* ordered Hf₀.₅Zr₀.₅O₂ (Pc, #7), vacancy-aluminum pair (V_O–Al_Hf), polar orthorhombic phase, Hf and Zr in alternate (001) planes, charge 0, spin 1/2, on the O site with 2 Hf and 2 Zr at a mean 2.19 Å, about C1 symmetry, nucleus: Zr with 6 O at 2.04 to 2.28 Å, 3.45 Å from the atom with the most spin: HSE06 atomic spin population (Voronoi partitioning) 0.158 electrons, s contribution to the site's PAW-sphere spin magnetisation 0.009 electrons, net p-electron spin within the atom's projector augmented-wave sphere 0.004 electrons, d contribution to the site's PAW-sphere spin magnetisation 0.067 electrons, f-electron spin density integrated over the atomic PAW sphere 0.001 electrons
* diamond cubic Si (Fd-3m), In on Si's site next to interstitial C, charge 0, spin 1/2, about Cs symmetry, nucleus: C with 3 Si at 1.80 to 1.83 Å, part of the defect and with the most spin: HSE06 (remark: sensitive to the k-mesh) atomic spin population (Voronoi partitioning) 0.557 electrons, s contribution to the site's PAW-sphere spin magnetisation 0.017 electrons, net p-electron spin within the atom's projector augmented-wave sphere 0.280 electrons
* α-quartz SiO₂ (P3₂21, #154), nitrogen-aluminum pair (N_O–Al_Si), charge +1, spin 1/2, about C1 symmetry, nucleus: Si with 3 O at 1.59 to 1.63 Å and 1 N at 1.82 Å, 1.82 Å from the atom with the most spin: DD-PBE0 on HSE06 geometries atomic spin population (Voronoi partitioning) 0.006 electrons
* InGaZnO4 (P2/m), Hf on In's site next to a vacancy of In, Ga and Zn ordered in rows, charge -1, spin 1/2, on the In site with 6 O at a mean 2.19 Å and the In site with 6 O at a mean 2.19 Å, about C1 symmetry, nucleus: In with 6 O at 2.13 to 2.21 Å, 5.06 Å from the atom with the most spin: r2SCAN on HSE06 geometries atomic spin population (Voronoi partitioning) 0.000 electrons
* zinc-blende Si₀.₅Ge₀.₅, vacancy-carbon pair (V_Si–C_Si), an ordered alloy, charge +1, spin 1/2, about Cs symmetry, nucleus: Ge with 1 C at 2.08 Å and 3 Si at 2.44 Å, 3.41 Å from the atom with the most spin: HSE06 (remark: sensitive to the k-mesh) atomic spin population (Voronoi partitioning) 0.020 electrons, s contribution to the site's PAW-sphere spin magnetisation 0.003 electrons, net p-electron spin within the atom's projector augmented-wave sphere 0.010 electrons, d contribution to the site's PAW-sphere spin magnetisation 0.002 electrons
* 4H-SiC (P63mc), Al on Si's site next to a vacancy of C, 4H polytype, charge 0, spin 1/2, on the hexagonal site of C and the quasi-cubic site of Si, about Cs symmetry, nucleus: Si with 4 C at 1.88 Å, 3.01 Å from the atom with the most spin: r2SCAN on HSE06 geometries atomic spin population (Voronoi partitioning) 0.021 electrons
* m-ZrO₂, vacancy-fluorine pair (V_O–F_O), charge 0, spin 1/2, on the O site with 4 Zr at a mean 2.21 Å and the O site with 3 Zr at a mean 2.09 Å, about C1 symmetry, nucleus: Zr with 7 O at 2.04 to 2.29 Å, 5.81 Å from the atom with the most spin: DD-PBE0 on HSE06 geometries atomic spin population (Voronoi partitioning) 0.008 electrons
* monoclinic HfO2 (P21/c), vacancy of Hf, charge +1, spin 1/2, about C1 symmetry, nucleus: Hf with 7 O at 2.04 to 2.22 Å, 2.22 Å from the atom with the most spin: DD-PBE0 on HSE06 geometries (remark: a lower, rearranged state exists; the state is in doubt) atomic spin population (Voronoi partitioning) -0.006 electrons
* beta-Si3N4 (P63/m), Sb on Si's site, charge 0, spin 1/2, about Cs symmetry, nucleus: Si with 4 N at 1.70 to 1.73 Å, 3.23 Å from the atom with the most spin: HSE06 (remark: this charge is never the stable one) atomic spin population (Voronoi partitioning) 0.006 electrons, s contribution to the site's PAW-sphere spin magnetisation 0.001 electrons, net p-electron spin within the atom's projector augmented-wave sphere 0.002 electrons, d contribution to the site's PAW-sphere spin magnetisation 0.002 electrons
* Si2N2O (Cmc21), Fe on Si's site, charge +1, spin 3/2, about C1 symmetry, nucleus: Si with 1 O at 1.61 Å and 3 N at 1.71 to 1.76 Å, 2.99 Å from the atom with the most spin: HSE06 (remark: the ground state is unsure) atomic spin population (Voronoi partitioning) 0.009 electrons, s contribution to the site's PAW-sphere spin magnetisation 0.002 electrons, net p-electron spin within the atom's projector augmented-wave sphere 0.004 electrons, d contribution to the site's PAW-sphere spin magnetisation 0.002 electrons
* A-La₂O₃, oxygen self-interstitial (Oᵢ), charge -1, spin 1/2, about C2h symmetry, nucleus: La with 7 O at 2.35 to 2.72 Å, 4.82 Å from the atom with the most spin, mean of 2 alike: DD-PBE0 on HSE06 geometries (remark: this charge is never the stable one) atomic spin population (Voronoi partitioning) 0.006 electrons
* wurtzite ZnO (P63mc), F on O's site next to N on O's site, charge +1, spin 1/2, about Cs symmetry, nucleus: F with 4 Zn at 2.15 to 2.24 Å, part of the defect, 3.21 Å from the atom with the most spin: HSE06 atomic spin population (Voronoi partitioning) -0.002 electrons, net p-electron spin within the atom's projector augmented-wave sphere -0.001 electrons
* rutile TiO2 (P42/mnm), Cu on Ti's site, charge 0, spin 3/2, about C1 symmetry, nucleus: Ti with 6 O at 1.88 to 2.10 Å, 3.49 Å from the atom with the most spin: r2SCAN on HSE06 geometries (remark: a lower, rearranged state exists) atomic spin population (Voronoi partitioning) 0.000 electrons
* zinc-blende GaP, gallium-site vacancy (V_Ga), charge -1, spin 1, about C3v symmetry, nucleus: Ga with 4 P at 2.34 to 2.37 Å, 2.34 Å from the atom with the most spin, mean of 3 alike: PBEsol on HSE06 geometries atomic spin population (Voronoi partitioning) 0.009 electrons
* HfSiO₄ (I4₁/amd, #141), silicon–oxygen divacancy (V_Si–V_O), charge -3, spin 1/2, about Cs symmetry, nucleus: Hf with 7 O at 1.98 to 2.37 Å, 3.64 Å from the atom with the most spin: HSE06 atomic spin population (Voronoi partitioning) 0.194 electrons, s contribution to the site's PAW-sphere spin magnetisation 0.003 electrons, net p-electron spin within the atom's projector augmented-wave sphere 0.005 electrons, d contribution to the site's PAW-sphere spin magnetisation 0.099 electrons